When W on Hf's site next to Y on Hf's site in monoclinic HfO2 in P21/c (charge -1, spin 1, about C1 symmetry, nucleus: Hf with 7 O at 2.05 to 2.25 Å, 3.41 Å from the atom with the most spin) is calculated with PBEsol on HSE06 geometries, the net unpaired spin inside the atomic Voronoi polyhedron is 0.009 electrons.